RbLuSe2 in R-3m was studied in PBE, where its theoretical E_gap equals 2.0 eV.
HfRhGa₅ in P4/mmm, #123 was studied in r²SCAN, where its theoretical E_gap equals 0.0 eV.
Within HSE06, LaTaO4 in I41/amd is found to have a theoretical E_gap of 6.1 eV.
Within r²SCAN, BaCaMn₂O₆ in P31c, #159 is found to have a theoretical E_gap of 2.2 eV.
Within r²SCANh, lithium manganese dioxide in Pmmn, #59 is found to have a theoretical E_gap of 2.8 eV.
Within HSE06, Zn₄BeTe₅ in I4̄, #82 is found to have a theoretical E_gap of 2.7 eV.
ThPSe in P2₁/c, #14 was studied in r²SCAN+rVV10, where its theoretical E_gap equals 0.0 eV.
Within DD-r²SCANH with spin-orbit coupling, Cs₃SbS₂F₄ in P1, #1 is found to have a theoretical E_gap of 4.2 eV.